Computed values

crystal  space group  method  result
CaMg3Cu2  P6/mmm  DFT-r2SCAN  interband imaginary permittivity ε″ at 3 eV 5.2; interband imaginary permittivity ε″ at 5 eV 3.0
Ba2Zn4GaSi3  P-4m2, no. 115  DFT-r2SCAN  interband imaginary permittivity ε″ at 3 eV 20; interband imaginary permittivity ε″ at 5 eV 7.2
HfTaMo  Amm2  DFT-r2SCAN  interband imaginary permittivity ε″ at 3 eV 20; interband imaginary permittivity ε″ at 5 eV 8.8
Mg2Au4Sn  C2/m, no. 12  DFT-r2SCAN  interband imaginary permittivity ε″ at 3 eV 6.7; interband imaginary permittivity ε″ at 5 eV 3.7
RhIr4  I4/m, no. 87  DFT-r2SCAN  interband imaginary permittivity ε″ at 3 eV 17; interband imaginary permittivity ε″ at 5 eV 4.8
HgBi2  I4/mmm, no. 139  r2SCAN+rVV10  interband imaginary permittivity ε″ at 0.5 eV 37; interband imaginary permittivity ε″ at 0.75 eV 24; interband imaginary permittivity ε″ at 1 eV 7.5; interband imaginary permittivity ε″ at 1.25 eV 13; interband imaginary permittivity ε″ at 1.5 eV 18; interband imaginary permittivity ε″ at 2 eV 20
Sc3RhPt2  Cmmm, no. 65  DFT-r2SCAN  interband imaginary permittivity ε″ at 0.5 eV 50; interband imaginary permittivity ε″ at 0.75 eV 18; interband imaginary permittivity ε″ at 1 eV 10; interband imaginary permittivity ε″ at 1.25 eV 7.9; interband imaginary permittivity ε″ at 1.5 eV 7.8; interband imaginary permittivity ε″ at 2 eV 6.9
Ca2Pd3PtSb4  P-4m2, no. 115  DFT-r2SCAN  interband imaginary permittivity ε″ at 0.5 eV 89; interband imaginary permittivity ε″ at 0.75 eV 50; interband imaginary permittivity ε″ at 1 eV 30; interband imaginary permittivity ε″ at 1.25 eV 24; interband imaginary permittivity ε″ at 1.5 eV 15; interband imaginary permittivity ε″ at 2 eV 7.3
MnAlP  Pnma  DFT-r2SCAN  interband imaginary permittivity ε″ at 3 eV 19; interband imaginary permittivity ε″ at 5 eV 12
RuRh3Pt4  C2/m, no. 12  DFT-r2SCAN  interband imaginary permittivity ε″ at 0.5 eV 210; interband imaginary permittivity ε″ at 0.75 eV 116; interband imaginary permittivity ε″ at 1 eV 67; interband imaginary permittivity ε″ at 1.25 eV 49; interband imaginary permittivity ε″ at 1.5 eV 41; interband imaginary permittivity ε″ at 2 eV 25
Sc8P3NS4  R-3m, no. 166  DFT-r2SCAN  interband imaginary permittivity ε″ at 3 eV 6.7; interband imaginary permittivity ε″ at 5 eV 7.8
PrRu4B4  I4_1/acd, no. 142  DFT-r2SCAN  interband imaginary permittivity ε″ at 3 eV 17; interband imaginary permittivity ε″ at 5 eV 8.8
Cs2RbZnF6  Fm-3m, no. 225  DFT-r2SCAN  interband imaginary permittivity ε″ at 3 eV 0.31; interband imaginary permittivity ε″ at 5 eV 0.00
NbMoGe  Pnma, no. 62  DFT-r2SCAN  interband imaginary permittivity ε″ at 3 eV 19; interband imaginary permittivity ε″ at 5 eV 10
Ca4Zn2Ga  R-3m, no. 166  DFT-r2SCAN  interband imaginary permittivity ε″ at 3 eV 4.9; interband imaginary permittivity ε″ at 5 eV 4.7
Sr2PtIn6  P-3m1, no. 164  DFT-r2SCAN  interband imaginary permittivity ε″ at 0.5 eV 93; interband imaginary permittivity ε″ at 0.75 eV 61; interband imaginary permittivity ε″ at 1 eV 54; interband imaginary permittivity ε″ at 1.25 eV 40; interband imaginary permittivity ε″ at 1.5 eV 26; interband imaginary permittivity ε″ at 2 eV 14
Y3Au2Al3  P-62m, no. 189  DFT-r2SCAN  interband imaginary permittivity ε″ at 3 eV 9.8; interband imaginary permittivity ε″ at 5 eV 5.8
AgIn5  P4/mmm, no. 123  DFT-r2SCAN  interband imaginary permittivity ε″ at 0.5 eV 108; interband imaginary permittivity ε″ at 0.75 eV 67; interband imaginary permittivity ε″ at 1 eV 45; interband imaginary permittivity ε″ at 1.25 eV 33; interband imaginary permittivity ε″ at 1.5 eV 29; interband imaginary permittivity ε″ at 2 eV 13
ZrRh5In4  P4/mmm, no. 123  DFT-r2SCAN  interband imaginary permittivity ε″ at 3 eV 11; interband imaginary permittivity ε″ at 5 eV 12
TiNb3Ga2C2  P3m1  DFT-r2SCAN  interband imaginary permittivity ε″ at 3 eV 18; interband imaginary permittivity ε″ at 5 eV 15
Co3NiRh4  I4/mmm  DFT-r2SCAN  interband imaginary permittivity ε″ at 0.5 eV 70; interband imaginary permittivity ε″ at 0.75 eV 51; interband imaginary permittivity ε″ at 1 eV 43; interband imaginary permittivity ε″ at 1.25 eV 38; interband imaginary permittivity ε″ at 1.5 eV 35; interband imaginary permittivity ε″ at 2 eV 28
Ru2ZnSi  Cmcm, no. 63  DFT-r2SCAN  interband imaginary permittivity ε″ at 0.5 eV 107; interband imaginary permittivity ε″ at 0.75 eV 45; interband imaginary permittivity ε″ at 1 eV 18; interband imaginary permittivity ε″ at 1.25 eV 8.5; interband imaginary permittivity ε″ at 1.5 eV 5.3; interband imaginary permittivity ε″ at 2 eV 6.8
Ba2Pd3Zn5  Ibam, no. 72  DFT-r2SCAN  interband imaginary permittivity ε″ at 3 eV 7.2; interband imaginary permittivity ε″ at 5 eV 3.5
Sc6Ge2Te3S  C2/m, no. 12  DFT-r2SCAN  interband imaginary permittivity ε″ at 3 eV 10; interband imaginary permittivity ε″ at 5 eV 7.3
LaAuAl4Ge2  R-3m, no. 166  DFT-r2SCAN  interband imaginary permittivity ε″ at 3 eV 15; interband imaginary permittivity ε″ at 5 eV 9.9
Mg2In  P-62m, no. 189  DFT-r2SCAN  interband imaginary permittivity ε″ at 3 eV 7.9; interband imaginary permittivity ε″ at 5 eV 1.3
Ag3SeS  C2/m, no. 12  DFT-r2SCAN  interband imaginary permittivity ε″ at 0.5 eV 9.8; interband imaginary permittivity ε″ at 0.75 eV 7.4; interband imaginary permittivity ε″ at 1 eV 6.7; interband imaginary permittivity ε″ at 1.25 eV 5.6; interband imaginary permittivity ε″ at 1.5 eV 4.6; interband imaginary permittivity ε″ at 2 eV 1.8
Ag8Zn  I4/mmm  DFT-r2SCAN  interband imaginary permittivity ε″ at 0.5 eV 61; interband imaginary permittivity ε″ at 0.75 eV 16; interband imaginary permittivity ε″ at 1 eV 6.8; interband imaginary permittivity ε″ at 1.25 eV 3.7; interband imaginary permittivity ε″ at 1.5 eV 2.3; interband imaginary permittivity ε″ at 2 eV 1.0
La3YRh8  R3m, no. 160  DFT-r2SCAN  interband imaginary permittivity ε″ at 3 eV 18; interband imaginary permittivity ε″ at 5 eV 9.4
VWCrMn  F-43m  DFT-r2SCAN  interband imaginary permittivity ε″ at 3 eV 28; interband imaginary permittivity ε″ at 5 eV 17
SmCuPb  P6_3mc, no. 186  DFT-r2SCAN  interband imaginary permittivity ε″ at 0.5 eV 1.3; interband imaginary permittivity ε″ at 0.75 eV 8.0; interband imaginary permittivity ε″ at 1 eV 24; interband imaginary permittivity ε″ at 1.25 eV 20; interband imaginary permittivity ε″ at 1.5 eV 19; interband imaginary permittivity ε″ at 2 eV 31
Cu2GeTe2Se  Imm2, no. 44  r2SCAN+rVV10  interband imaginary permittivity ε″ at 3 eV 7.9; interband imaginary permittivity ε″ at 5 eV 8.3